According to DFT-PBEsol, Ni2GeSi [#31] (-0.75% strain applied along the [001] axis) has a volume per atom of 12.4 Å³/atom. According to PET-OMat-S (machine-learned potential), Pd3Ni4Ge4Si [#107] ((001) biaxial strain, ε = +2%) has a strain energy per atom of 6.098 meV per atom and an average in-plane stress (σ_xx + σ_yy)/2 (tensile > 0) of 3.356 GPa.